Computed values

According to PET-OMat-S (machine-learned potential), WMo2Ni (I4/mmm) has a volume per atom of 14.7 A^3/atom.
According to HSE06+D3(BJ), Br3ClSe4V4 (Cm, no. 8) has a volume per atom of 21.3 A^3/atom.
At the GGA-PBEsol level, Zr6PtSi2 (P-62m) shows a volume per atom of 19.4 A^3/atom.
At the r2SCAN+rVV10+SOC level, RbCdP (P63/mmc) shows a volume per atom of 29.4 A^3/atom.